Calculated properties

Task: estimate the HSE06 result for a random substitutional alloy of As$_2$Te$_{2.667}$Se$_{0.333}$ (C2/m).
Answer: theoretical fundamental gap including spin–orbit effects 0.74 eV, theoretical direct band gap 0.90 eV and theoretical E$_g$ bowing factor 0.19 eV

Q: What does HSE06 give for C on P's site in Sr3In2P4 (Pnnm) (site 4g at 0.24 0.57 0)?
A: The (1-/0) defect level above the top of the valence band is 0.66 eV and the (1-/0) defect level below the bottom of the conduction band is 0.67 eV.

Q: What does r²SCAN+rVV10 give for 3R-NbS2 (R3m)?
A: The Nb–S nearest-neighbor distance is 2.48 Å.

Q: What does r²SCAN on a learned potential's paths give for V$_\text{Sc}$ migration in scandium orthoaluminate perovskite (ion charge: 3, path: the easiest)?
A: The migration barrier E$_m$ is 3.48 eV.

Task: estimate the HSE06 result for YUSe4 (C2/m).
Answer: theoretical monolayer energy gap 1.79 eV

Q: What does r2SCAN give for the (211) surface of Sr3Pt4Al4 (I-43m) (ending in 2 Al over SrPtAl)?
A: The vacuum work function is 3.7 eV.

Q: What does HSE06 give for Ge on Al's site next to a vacancy of N in wurtzite AlN (P63mc) (remark: Ge_Al–v_N(-4) may not be converged)?
A: The complex binding energy (> 0 is attractive) for Ge$_\text{Al}^{1-}$ + V$_\text{N}^{2-}$ + e⁻ -> (Ge$_\text{Al}$-V$_\text{N}$)$^{4-}$ is 3.46 eV.

Q: What does r2SCAN give for the (331) face of cubic Ba$_2$RuH$_6$ (Fm$\bar{3}$m) (2 H termination above BaH)?
A: The E$_{surf}$ is 0.6 J m⁻².

Task: estimate the r2SCAN result for the Zn–H complex (Zn$_\text{Si}$–H$_\text{i}$) in diamond cubic elemental silicon (Fd$\bar{3}$m).
Answer: (1-/0) defect level above the top of the valence band 0.13 eV

Task: estimate the HSE06 result for Nb2SiTe4 (P-1).
Answer: theoretical monolayer energy gap 0.85 eV

Task: estimate the HSE06 result for a Ba vacancy in orthorhombic barium digermanate (BaGe$_2$O$_5$) (Cmce).
Answer: (2-/1-) defect level above the top of the valence band 1.03 eV and (2-/1-) defect level below the bottom of the conduction band 2.88 eV

Q: What does r²SCAN+rVV10 give for tetragonal SrCoGa (P4/nmm)?
A: The atomic volume is 23 A^3/atom.